DFT results

At the WC level, AlInN₂ (space group P3m1) ((0001) in-plane biaxial strain of +1.6%) shows a cell volume per atom of 13.4 Å³ per atom.

According to PET-MAD-S 1.6 (machine-learned potential), BaSrZr2O6 (space group Fm-3m) has a cell volume per atom of 14.5 Å³ per atom.

According to PET-OMAD-S (machine-learned potential), Ge3C (space group P-4m2) has a cell volume per atom of 16.8 Å³ per atom.

At the PET-OMat-S (machine-learned potential) level, Ba₂Na₂H₃F₃ (space group P4̄m2) (P = 12 GPa) shows a cell volume per atom of 13.0 Å³ per atom.

According to DFT (PBEsol), Ge₂STe (space group Cm) ((001) in-plane biaxial strain of +1%) has a cell volume per atom of 23.0 Å³ per atom.

According to DFT-LDA, Sn₂SSe (space group P4/nmm) has a cell volume per atom of 24.3 Å³ per atom.

According to DFT (PBE), AlGaNP (space group Pmm2) has a cell volume per atom of 15.5 Å³ per atom.

At the CHGNet 0.3.0 (machine-learned potential) level, WMoO6 (space group P4/mmm) shows a cell volume per atom of 14.3 Å³ per atom.